- InP [F-43m, no. 216], Ge_In substitutional defect in the In core of a 60° full dislocation, Burgers vector 1/2⟨110⟩, line along ⟨110⟩, glide plane (111), core structure: glide set, with a 5/7 ring and a single period, one defect per 16.7 Å of line: HSE06 on r2SCAN geometries (remark: not checked against measurements; includes the potential of a charged line, which depends on the cell) Fermi level above the bulk VBM at which the defect at the core changes between charge states +1 and -1 0.86 eV
- SiC [P6₃mc, no. 186], C-site Cl impurity at the basal 90° Shockley partial dislocation with Si core, 4H polytype, Burgers vector 1/3⟨1-100⟩, line along ⟨11-20⟩, glide plane (0001), core structure: glide set, with the single-period reconstruction, one defect per 12.3 Å of line: DFT (r2SCAN) (remark: not checked against measurements) Fermi level above the bulk VBM at which the defect at the core changes between charge states +3 and +1 0.98 eV, ε(+3/+2) − E_VBM in the bulk 1.36 eV, ε(+2/+1) − E_VBM in the bulk 1.81 eV, ε(+1/0) − E_VBM in the bulk 2.05 eV, ε(0/-1) − E_VBM in the bulk 2.45 eV
- GaP [F-43m, no. 216], Zn_i at the P-terminated core of the 30° Shockley partial, Burgers vector 1/6⟨112⟩, line along ⟨110⟩, glide plane (111), core structure: glide set, with its core atoms paired along the line, one defect per 15.4 Å of line: DFT (r2SCAN) (remark: not checked against measurements) ε(+2/0) − E_VBM in the bulk 0.95 eV
- Si [Fd-3m, no. 227], O substituting for Si at the interstitial-type Frank partial, Burgers vector 1/3⟨111⟩, line along ⟨110⟩, fault plane (111), core structure: 5/7 ring, with every atom fourfold, one defect per 15.4 Å of line: DFT (r2SCAN) (remark: not checked against measurements) ε(0/-1) − E_VBM in the bulk 0.55 eV
- C [Fd-3m, no. 227], N_i at the 30° Shockley partial, Burgers vector 1/6⟨112⟩, line along ⟨110⟩, glide plane (111), core structure: glide set, with its core atoms paired along the line, one defect per 10.1 Å of line: DFT (r2SCAN) (remark: not checked against measurements) Fermi level above the bulk VBM at which the defect at the core changes between charge states +1 and 0 0.72 eV, Fermi level above the bulk VBM at which the defect at the core changes between charge states 0 and -1 2.57 eV, ε(+1/0) − E_VBM in the bulk 0.21 eV, ε(0/-1) − E_VBM in the bulk 3.47 eV